Simulation summary

## CsInO<sub>2</sub> in #166
PET-OMAD-S (machine-learned potential) results
G<sub>VRH</sub>: 44.16 GPa
Young's modulus (Voigt–Reuss–Hill average): 114.0 GPa
C<sub>11</sub>: 174.3 GPa
C<sub>12</sub>: 70.04 GPa
C<sub>13</sub>: 42.46 GPa
C<sub>33</sub>: 160.9 GPa

## As<sub>5</sub>BGa<sub>3</sub>In in #160
MACE-MPA-0 (machine-learned potential) results
G<sub>VRH</sub>: 28.69 GPa
Young's modulus (Voigt–Reuss–Hill average): 74.97 GPa
C<sub>11</sub>: 106.8 GPa
C<sub>12</sub>: 46.58 GPa
C<sub>13</sub>: 36.16 GPa
C<sub>33</sub>: 130.4 GPa

## Mg<sub>5</sub>Se<sub>2</sub>Te<sub>3</sub> in #119
MACE-MPA-0 (machine-learned potential) results
G<sub>VRH</sub>: 14.54 GPa
Young's modulus (Voigt–Reuss–Hill average): 39.05 GPa
C<sub>11</sub>: 66.25 GPa
C<sub>12</sub>: 23.79 GPa
C<sub>13</sub>: 34.90 GPa
C<sub>33</sub>: 53.33 GPa

## Al<sub>2</sub>Ga<sub>3</sub>N<sub>3</sub>O<sub>3</sub> in #25
HSE06 hybrid DFT results
G<sub>VRH</sub>: 57.68 GPa
Young's modulus (Voigt–Reuss–Hill average): 150.2 GPa
maximum zone-centre phonon frequency ω<sub>max</sub> of the modelled cell: 899.8 cm⁻¹
formation energy referenced to the Pmm2 phases of Al<sub>5</sub>N<sub>3</sub>O<sub>3</sub> and Ga<sub>5</sub>N<sub>3</sub>O<sub>3</sub>: 23.43 meV per atom
Poisson's ratio (Voigt–Reuss–Hill average): 0.302
longitudinal acoustic velocity (polycrystalline average): 6.756 km/s

## KLiO<sub>6</sub>Ta<sub>2</sub> in #25
DFT (PBEsol) results
G<sub>VRH</sub>: 94.46 GPa
Young's modulus (Voigt–Reuss–Hill average): 240.3 GPa
Poisson's ratio (Voigt–Reuss–Hill average): 0.272
longitudinal acoustic velocity (polycrystalline average): 6.728 km/s
transverse elastic wave velocity in the polycrystal: 3.765 km/s

## Na<sub>2</sub>S<sub>4</sub>SnZn in #121
PET-OMat-S (machine-learned potential) results
G<sub>VRH</sub>: 8.55 GPa
Young's modulus (Voigt–Reuss–Hill average): 23.79 GPa
C<sub>11</sub>: 42.12 GPa
C<sub>12</sub>: 38.02 GPa
C<sub>13</sub>: 26.63 GPa
C<sub>33</sub>: 62.24 GPa

## CuIn<sub>3</sub>Mg<sub>3</sub>Rh<sub>2</sub> in #189
PET-OMat-S (machine-learned potential) results
G<sub>VRH</sub>: 35.31 GPa
Young's modulus (Voigt–Reuss–Hill average): 92.92 GPa
C<sub>11</sub>: 143.9 GPa
C<sub>12</sub>: 67.35 GPa
C<sub>13</sub>: 65.89 GPa
C<sub>33</sub>: 91.77 GPa

## magnesium metasilicate (MgSiO<sub>3</sub>) in #11
DFT-LDA results
G<sub>VRH</sub>: 43.23 GPa
Young's modulus (Voigt–Reuss–Hill average): 107.8 GPa
Poisson's ratio (Voigt–Reuss–Hill average): 0.247
experimental value: MgSiO3 (enstatite, orthorhombic pyroxene): shear modulus = 75.7 GPa (298 K, isotropic average); MgSiO3 (orthorhombic): Poisson's ratio = 0.216 (single crystal, 298 K, Hill average from single-crystal elastic constants, Brillouin scattering); MgSiO3 (phase not stated): Young's modulus = 90 GPa (ceramic)

## CdSSe<sub>2</sub>TeZn<sub>3</sub> in #6
Stillinger-Weber (force field) results
G<sub>VRH</sub>: 33.41 GPa
Young's modulus (Voigt–Reuss–Hill average): 86.82 GPa
maximum zone-centre phonon frequency ω<sub>max</sub> of the modelled cell: 408.8 cm⁻¹
formation energy referenced to the Amm2 phases of Cd<sub>4</sub>SSe<sub>2</sub>Te and Zn<sub>4</sub>SSe<sub>2</sub>Te: 14.80 meV per atom
Poisson's ratio (Voigt–Reuss–Hill average): 0.299
longitudinal acoustic velocity (polycrystalline average): 4.705 km/s

## B11 AuTi
PET-OMAD-S (machine-learned potential) results
G<sub>VRH</sub>: 68.93 GPa
Young's modulus (Voigt–Reuss–Hill average): 179.2 GPa
Poisson's ratio (Voigt–Reuss–Hill average): 0.300
longitudinal acoustic velocity (polycrystalline average): 4.413 km/s
transverse elastic wave velocity in the polycrystal: 2.358 km/s
Debye temperature from elastic constants: 308.6 K

## Co<sub>3</sub>GeIrSi<sub>3</sub> in #146
DFT (PBEsol) results
G<sub>VRH</sub>: 98.41 GPa
Young's modulus (Voigt–Reuss–Hill average): 258.9 GPa
C<sub>11</sub>: 357.1 GPa
C<sub>12</sub>: 166.1 GPa
C<sub>13</sub>: 164.8 GPa
C<sub>33</sub>: 397.8 GPa

## Si<sub>7</sub>Sn in #35
r2SCAN meta-GGA results
G<sub>VRH</sub>: 45.39 GPa
Young's modulus (Voigt–Reuss–Hill average): 114.5 GPa
Poisson's ratio (Voigt–Reuss–Hill average): 0.262
Vickers hardness (empirical model): 6.855 GPa
longitudinal acoustic velocity (polycrystalline average): 7.013 km/s

## Ca4BiTe2I in I4/mmm
PET-OMat-S (machine-learned potential) results
G<sub>VRH</sub>: 19.16 GPa
Young's modulus (Voigt–Reuss–Hill average): 47.04 GPa
C<sub>11</sub>: 72.65 GPa
C<sub>12</sub>: 10.84 GPa
C<sub>13</sub>: 10.07 GPa
C<sub>33</sub>: 54.03 GPa

## AgMg<sub>4</sub>Zr in #123
PET-MAD-S 1.6 (machine-learned potential) results
G<sub>VRH</sub>: 24.84 GPa
Young's modulus (Voigt–Reuss–Hill average): 64.17 GPa
C<sub>11</sub>: 81.22 GPa
C<sub>12</sub>: 42.52 GPa
C<sub>13</sub>: 47.89 GPa
C<sub>33</sub>: 48.59 GPa

## CCo<sub>6</sub>In<sub>2</sub>N in #225
PET-OMat-S (machine-learned potential) results
G<sub>VRH</sub>: 84.13 GPa
Young's modulus (Voigt–Reuss–Hill average): 220.3 GPa
maximum zone-centre phonon frequency ω<sub>max</sub> of the modelled cell: 649.2 cm⁻¹
formation energy referenced to the Pm-3m phases of Co<sub>3</sub>InN and Co<sub>3</sub>InC: 4.137 meV per atom
Poisson's ratio (Voigt–Reuss–Hill average): 0.310
longitudinal acoustic velocity (polycrystalline average): 5.846 km/s

## AsIn<sub>5</sub>P<sub>2</sub>Sb<sub>2</sub> in #119
PET-MAD-S 1.6 (machine-learned potential) results
G<sub>VRH</sub>: 24.63 GPa
Young's modulus (Voigt–Reuss–Hill average): 64.08 GPa
C<sub>11</sub>: 92.67 GPa
C<sub>12</sub>: 25.88 GPa
C<sub>13</sub>: 42.67 GPa
C<sub>33</sub>: 75.07 GPa

## Ba4Te3O in Pm-3m
PET-MAD-S 1.6 (machine-learned potential) results
G<sub>VRH</sub>: 22.43 GPa
Young's modulus (Voigt–Reuss–Hill average): 55.27 GPa
maximum zone-centre phonon frequency ω<sub>max</sub> of the modelled cell: 133.4 cm⁻¹
Poisson's ratio (Voigt–Reuss–Hill average): 0.232
longitudinal acoustic velocity (polycrystalline average): 3.592 km/s
transverse elastic wave velocity in the polycrystal: 2.122 km/s

## MgHg2ZnTe4 in Pmm2
PET-MAD-S 1.6 (machine-learned potential) results
G<sub>VRH</sub>: 14.73 GPa
Young's modulus (Voigt–Reuss–Hill average): 39.42 GPa
maximum zone-centre phonon frequency ω<sub>max</sub> of the modelled cell: 251.3 cm⁻¹
Poisson's ratio (Voigt–Reuss–Hill average): 0.338
longitudinal acoustic velocity (polycrystalline average): 3.101 km/s
transverse elastic wave velocity in the polycrystal: 1.534 km/s

## Al<sub>2</sub>MoPt in #123
SevenNet-l3i5 (machine-learned potential) results
G<sub>VRH</sub>: 49.97 GPa
Young's modulus (Voigt–Reuss–Hill average): 137.6 GPa
C<sub>11</sub>: 234.6 GPa
C<sub>12</sub>: 170.0 GPa
C<sub>13</sub>: 167.1 GPa
C<sub>33</sub>: 211.0 GPa

## AlCo<sub>5</sub>Ta<sub>2</sub> in #21
PET-OMat-S (machine-learned potential) results
G<sub>VRH</sub>: 41.18 GPa
Young's modulus (Voigt–Reuss–Hill average): 115.7 GPa
maximum zone-centre phonon frequency ω<sub>max</sub> of the modelled cell: 369.8 cm⁻¹
formation energy referenced to the I4/mmm phases of TaAl<sub>3</sub> and TaCo<sub>3</sub>: -43.51 meV per atom
Poisson's ratio (Voigt–Reuss–Hill average): 0.404
longitudinal acoustic velocity (polycrystalline average): 4.781 km/s

## Ba<sub>2</sub>MgS<sub>4</sub>Sr in #65
PET-OMat-S (machine-learned potential) results
G<sub>VRH</sub>: 21.97 GPa
Young's modulus (Voigt–Reuss–Hill average): 55.15 GPa
Poisson's ratio (Voigt–Reuss–Hill average): 0.255
longitudinal acoustic velocity (polycrystalline average): 4.276 km/s
transverse elastic wave velocity in the polycrystal: 2.451 km/s
Debye temperature from elastic constants: 263.2 K

## F<sub>6</sub>Mg<sub>2</sub>Sr in #162
vdW-DF3-opt2 results
G<sub>VRH</sub>: 32.61 GPa
Young's modulus (Voigt–Reuss–Hill average): 84.73 GPa
C<sub>11</sub>: 121.3 GPa
C<sub>12</sub>: 53.40 GPa
C<sub>13</sub>: 51.45 GPa

## Ga<sub>2</sub>Mg<sub>2</sub>S<sub>2</sub>Se<sub>3</sub> in #164
rVV10 results
G<sub>VRH</sub>: 20.85 GPa
Young's modulus (Voigt–Reuss–Hill average): 53.25 GPa
C<sub>11</sub>: 92.84 GPa
C<sub>12</sub>: 33.86 GPa
C<sub>13</sub>: 15.76 GPa

## GePbSi<sub>2</sub>Sn<sub>4</sub> in #82
GFN1-xTB (tight binding) results
G<sub>VRH</sub>: 17.37 GPa
Young's modulus (Voigt–Reuss–Hill average): 47.62 GPa
maximum zone-centre phonon frequency ω<sub>max</sub> of the modelled cell: 350.9 cm⁻¹
Poisson's ratio (Voigt–Reuss–Hill average): 0.371
longitudinal acoustic velocity (polycrystalline average): 3.886 km/s
transverse elastic wave velocity in the polycrystal: 1.762 km/s

## As<sub>2</sub>Bi<sub>4</sub>S<sub>3</sub>Se in #8
SevenNet-l3i5 (machine-learned potential) results
G<sub>VRH</sub>: 9.69 GPa
Young's modulus (Voigt–Reuss–Hill average): 24.60 GPa
maximum zone-centre phonon frequency ω<sub>max</sub> of the modelled cell: 244.1 cm⁻¹
formation energy referenced to the C2/m phases of Bi<sub>2</sub>AsS<sub>2</sub> and Bi<sub>2</sub>AsSe<sub>2</sub>: 2.460 meV per atom
Poisson's ratio (Voigt–Reuss–Hill average): 0.269
longitudinal acoustic velocity (polycrystalline average): 2.103 km/s

## N<sub>6</sub>PVZn<sub>4</sub> in #8
MACE-MPA-0 (machine-learned potential) results
G<sub>VRH</sub>: 70.31 GPa
Young's modulus (Voigt–Reuss–Hill average): 181.6 GPa
Poisson's ratio (Voigt–Reuss–Hill average): 0.292
longitudinal acoustic velocity (polycrystalline average): 6.792 km/s
transverse elastic wave velocity in the polycrystal: 3.684 km/s
Debye temperature from elastic constants: 543.5 K

## Cs<sub>5</sub>CuO<sub>2</sub>Te in #123
DFT (PBEsol) results
G<sub>VRH</sub>: 7.35 GPa
Young's modulus (Voigt–Reuss–Hill average): 19.68 GPa
C<sub>11</sub>: 34.89 GPa
C<sub>12</sub>: 9.47 GPa
C<sub>13</sub>: 14.27 GPa

## CInMoTa in #164
MACE-MPA-0 (machine-learned potential) results
G<sub>VRH</sub>: 80.16 GPa
Young's modulus (Voigt–Reuss–Hill average): 208.4 GPa
C<sub>11</sub>: 293.9 GPa
C<sub>12</sub>: 123.4 GPa
C<sub>13</sub>: 111.7 GPa
C<sub>33</sub>: 283.4 GPa

## Al<sub>8</sub>Cu<sub>2</sub>RhTi in #89
PET-OMat-S (machine-learned potential) results
G<sub>VRH</sub>: 14.71 GPa
Young's modulus (Voigt–Reuss–Hill average): 42.03 GPa
C<sub>11</sub>: 113.8 GPa
C<sub>12</sub>: 110.8 GPa
C<sub>13</sub>: 74.50 GPa
C<sub>33</sub>: 136.5 GPa

## C<sub>2</sub>CuGaTi<sub>4</sub> in #187
SevenNet-0 (machine-learned potential) results
remark: doubtful: the cell is unstable against strain in DFT
G<sub>VRH</sub>: 64.31 GPa
Young's modulus (Voigt–Reuss–Hill average): 165.7 GPa
C<sub>11</sub>: 238.5 GPa
C<sub>12</sub>: 108.5 GPa
C<sub>13</sub>: 79.76 GPa
C<sub>33</sub>: 180.7 GPa

## Cd<sub>2</sub>PbSSeTe in #107
PET-MAD-S 1.6 (machine-learned potential) results
G<sub>VRH</sub>: 22.21 GPa
Young's modulus (Voigt–Reuss–Hill average): 57.62 GPa
C<sub>11</sub>: 95.10 GPa
C<sub>12</sub>: 45.12 GPa
C<sub>13</sub>: 31.52 GPa
C<sub>33</sub>: 50.16 GPa

## Fe3PtNi2 in P3m1
EAM (force field) results
G<sub>VRH</sub>: 44.76 GPa
Young's modulus (Voigt–Reuss–Hill average): 122.1 GPa
C<sub>11</sub>: 250.4 GPa
C<sub>12</sub>: 118.5 GPa
C<sub>13</sub>: 85.45 GPa
C<sub>33</sub>: 272.5 GPa